- SiC in P63mc, Cu interstitial at a 1SSF(3,1) on (0001), 4H polytype, Zhdanov notation read toward the Si face, charge state +1, relative to its most stable bulk site on the lower-energy side of the polar fault: r2SCAN (VASP) (remark: not checked against measurements; uncertain by about 0.005 eV from the potential step across the fault) site energy E_site for a position adjacent to 4 C and offset 12.3 Å from the middle of the fault toward the anion-polar face 0.001 eV, site energy at 12.3 Å from the fault center toward the cation face, next to 4 Si and 6 C 1.621 eV, site energy at 12.9 Å from the fault center toward the anion face, next to 4 Si and 6 C 1.612 eV, site energy E_site for a position adjacent to 3 C and offset 14.8 Å from the middle of the fault toward the anion-polar face 0.321 eV
- Ge in Fd-3m, interstitial Na atom at a coherent twin interface on the (111) plane, q = +1, with respect to the lowest-energy site in the bulk: r2SCAN (VASP) (remark: not checked against measurements) E_site at d = 0.0 Å from the fault center (next to 6 Ge) -0.543 eV, E_site at d = 2.9 Å from the fault center (next to 4 Ge) -0.021 eV, E_site at d = 3.7 Å from the fault center (next to 4 Ge) -0.014 eV, E_site at d = 7.0 Å from the fault center (next to 4 Ge) 0.000 eV